formula, case, functional, remark, thermodynamically stable charge state with EF at the 4H-SiC valence band maximum [e], stable charge state at the CBM of 4H-SiC [e]
interstitial carbon close to the interface of nitridated SiO2 on the polar faces of 4H-SiC, "2.2 Å into the amorphous SiO2 from interface 2, the C face, (000-1), of 4H-SiC against nitrided SiO2, bonded to 1 O + 1 Si at charge +2, bonded to 1 O + 2 Si at charge -2", DFT-HSE06, one site in one model; shallow levels aren't counted; includes a wider rearrangement of the stack, 2, 0.00